| Crystal | Space group | Functional | DOS near EF (about ±0.4 eV) [states/eV per atom] |
|---|---|---|---|
| orthorhombic IrTa | Pmma | HSE12s | 0.639 |